Computed values

At the r2SCAN on HSE06 geometries level, the point defect Tiᵢ in monoclinic hafnium dioxide (charge +1, spin 1/2, about Ci symmetry, nucleus: Hf with 7 O at 2.05 to 2.24 Å, 2.96 Å from the atom with the most spin, mean of 2 alike) shows a net spin on the atom (in its Voronoi cell) of 0.048 electrons. According to PBE0-D3(BJ)/SMD//B3LYP-D4, the aqueous oxidation of the Si-Si bond of SiH2-SiH2 in the ring SiH2(SiH2)5 (a cluster model of amorphous silicon) by HO2⁻ (3 further explicit waters, etchant at 1 mol/L, multistep oxidation) (remark: this method missed its lab check; the change with temperature is unreliable) has a log10 of the Eyring rate per bond in s⁻¹ (80 °C, 1 mol/L of etchant) of 4.9. According to PBE0-D3(BJ), the gas-phase reaction CdEt → Cd + Et has a bond dissociation enthalpy at 298 K of 30.1 kJ/mol and a reaction entropy at 298 K and 1 bar of 113 J/(mol K). At the PBE0-D3(BJ)/SMD//B3LYP-D4 level, the aqueous SiF₃-OSiH₃ + H₂SO₄ reaction (Si–O cleavage, SiO₂ cluster model) (3 further explicit waters, etchant at 1 mol/L, its parts already together, associative path) (remark: this method missed its lab check; the change with temperature is unreliable) shows a log10 of the Eyring rate per bond in s⁻¹ (80 °C, 1 mol/L of preassociated etchant) of 1.2 and a log10 of the Eyring rate per bond in s⁻¹ (160 °C, 1 mol/L of preassociated etchant) of 1.6. According to DFT (r2SCAN), cleavage fracture on a (111) plane decorated with Cu_Al substitutional defects in cubic Al (aluminium) [#225] (3.63 Cu per nm² or 1 per 4 primitive cells of the plane, neutral cell, cut between atomic planes 2.30 Å apart, with Cu in the crystal before cleaving) has a Bader charge of Cu of -0.78 e, a shortest Cu-Al distance of 2.751 Å and an expansion normal to the sheet of -0.12 Å. According to ωB97M-V//ωB97X-D3(BJ), the electron-attachment-induced fragmentation of vapor-phase CF₂ClI into CFClI⁻ and neutral F (remark: not checked against measurements) has a thermochemical threshold energy at 0 K of 2.55 eV. According to ωB97M(2) with measured sublimation enthalpies, the reaction Ru(cymene)(tmm)(g) + 28/3 HCHO(g) → Ru(s) + 7 C2H2(g) + 28/3 CO(g) + 37/3 H2(g) (cymene: p-cymene, tmm: trimethylenemethane) (remark: the same calculation in ωB97M-V missed its lab check) has a reaction enthalpy at 298 K of 15.86 eV. According to r2SCAN+rVV10, one Ag atom on suspended single-layer 1H-WS₂ containing one W vacancy (at the transition state for passing through) has a distance from the sheet's mid-plane of 0.00 Å, a Bader charge of Ag of 0.44 e, a Hirshfeld moment of Ag of 0.06 μB, a net spin moment of 1 μB, a shortest Ag-S distance of 2.56 Å and a shortest Ag-W distance of 3.08 Å.